Computed values

compound  space group  case  functional  remark  result
fluorinated monoclinic HfO2(001), with 7.6 bridging F per nm²  -  B atom (in B2H6; bonded to 4 H, and to Hf of the surface) of reacted B2H6 (rearranged), coverage 0.95 per nm²  PBEsol ΔSCF on r²SCAN+rVV10 geometries  not checked against measurements; one of several forms of this termination; the surface is metastable, as it has a lower form; other products may be lower  B 1s core-electron binding energy shift (ΔCEBE) relative to B bound to 4 H and B in an isolated B2H6 molecule -2.75 eV
h-BN  P63/mmc  O on N's site next to O on N's site, at the measured lattice, charge 0, atom: B with 1 O at 1.36 Å, 1 N at 1.51 Å and 1 B at 1.70 Å, 1.4 Å from the defect  HSE06 ΔSCF on r²SCAN geometries  such values missed their lab check, which had only other elements  binding-energy shift of the B 1s photoemission peak from its position in the defect-free material 0.24 eV
wurtzite GaN  P63mc, No. 186  B_Ga–Sc_Ga pair, charge 0, atom: B with 4 N at 1.61 to 1.74 Å, part of the defect  PBEsol ΔSCF on r²SCAN geometries  such values missed their lab check, which had only other elements  ΔEB(B 1s) relative to B_Ga (q = 0) -0.07 eV
AlN(0001) with 0.75 ML OH and 0.25 ML H2O together capping every top Al atom  -  B atom (bonded to 3 Cl, and to O of the surface) of intact adsorbed BCl3, coverage 1.00 per nm²  r²SCAN ΔSCF on r²SCAN+rVV10 geometries  not checked against measurements; the slab has an unscreened polarization field; the surface is metastable, as it has a lower form; a bond of the surface opens  XPS chemical shift of B 1s vs. B bonded to 3 Cl in BCl3(g) -2.45 eV; B 1s CLS in the initial-state approximation, relative to B bonded to 3 Cl in an isolated BCl3 molecule -1.29 eV; B 1s core-level shift minus its initial-state part, relative to B bonded to 3 Cl in gas-phase BCl3 -1.16 eV
adsorbate-free In2O3(111) in the bixbyite structure  -  B atom (in BCl2; bonded to 2 Cl, and to O of the surface) of reacted BCl3 (split into BCl2 (on O) and Cl (on In)), coverage 0.56 per nm²  HSE06 ΔSCF on r²SCAN+rVV10 geometries  not checked against measurements; other products may be lower  XPS chemical shift of B 1s vs. B bonded to 3 Cl in BCl3(g) -2.13 eV
Ru(0001), with a full layer of H in fcc hollows  -  B atom (bonded to 4 H, and to 3 Ru of the surface) of intact adsorbed BH3, coverage 0.99 per nm²  RPBE ΔSCF on r²SCAN+rVV10 geometries  not checked against measurements; a bond of the surface opens  shift in B 1s core ionisation energy (binding energy plus adsorbate-free surface work function) relative to boron attached to 3 H in BH3 gas -3.90 eV
cubic BAs  -  As_B–As_B pair, charge 0, atom: B with 4 As at 2.05 to 2.09 Å, 3.5 Å from the defect  HSE06 ΔSCF on r²SCAN geometries  such values missed their lab check, which had only other elements; one k-point can split like atoms by about 0.3 eV  binding-energy shift of the B 1s photoemission peak from its position in the defect-free material 0.12 eV
clean W(110)  -  B atom (in BCl2; bonded to 2 Cl, and to 3 W of the surface) of the adsorbed product of the step BCl3 → BCl2* + Cl*, coverage 0.88 per nm²  PBEsol ΔSCF on r²SCAN+rVV10 geometries  not checked against measurements; the product may have lower forms  shift in B 1s core ionisation energy (binding energy plus adsorbate-free surface work function) relative to boron attached to 3 Cl in BCl3 gas -5.01 eV
wurtzite BeO  P63mc, No. 186  B_Be–B_Be pair, charge -2, atom: B with 2 O at 1.40 to 1.62 Å, 1 B at 1.53 Å and 2 Be at 1.97 to 1.99 Å, part of the defect  HSE06 ΔSCF on r²SCAN geometries  such values missed their lab check, which had only other elements  ΔEB(B 1s) relative to B_Be (q = +1) -6.90 eV